Simulation summary

Formula; Space group; Theory; Mean interatomic distance between zinc and its 10 nearest neighbouring atoms [Å]; Mean interatomic distance between cadmium and its 10 nearest neighbouring atoms [Å]
monoclinic Cd3Zn3Ru; C2/m; r2SCAN; 2.799; 2.811
monoclinic Ga3CdZn2V; C2/m; r2SCAN; 2.752; 2.764